Simulation summary

When the reaction Ru(cymene)(tmm)* → Ru(cymene)* + tmm* on Ru(0001) (cymene: p-cymene, tmm: trimethylenemethane) is calculated with optB88-vdW//rev-vdW-DF2 (remark: the same calculation in rev-vdW-DF2 missed its lab check; the path may rise further; only an estimate, as no saddle converged), the activation energy (E_a) relative to the adsorbed reactant state is 1.34 eV and the E_TS relative to the gas-phase reactant is -0.39 eV.
When the reaction Mo((CH3)3CN)* → Mo(CH3C(CH2)(CH3)N)* + H* on Mo(321) is calculated with r2SCAN+rVV10//rev-vdW-DF2 (remark: the same calculation in rev-vdW-DF2 missed its lab check), the activation energy (E_a) relative to the adsorbed reactant state is 0.78 eV.
We ran rev-vdW-DF2 on the surface reaction cyclo[CH2CH2CH2CH2CH2CH2CHCH](ads) → cyclo[CH2CH2CH2CHCH2CH2CHCH](ads) + H(ads) on Rh(211) (remark: this method missed its lab check) and found that its activation energy (E_a) relative to the adsorbed reactant state is 0.60 eV and its E_TS relative to the gas-phase reactant is -1.48 eV.